DFT results

β-Ga₂O₃ (space group C2/m) doped with 9.5×10²⁰ cm⁻³ Sb substituting for 2.5% of the Ga, neutral impurity under periodic boundary conditions, site surrounded by 6 O, site-symmetry group m (C_s), cell held at the undoped r2SCAN lattice, without spin-orbit coupling / HSE06 on r²SCAN geometries (remark: not checked against measurements) / VBM shift upon doping, with host-core alignment -0.013 eV / VBM spectral weight 97 % / atom-projected weight of Sb at the valence band edge E_V 0.1 %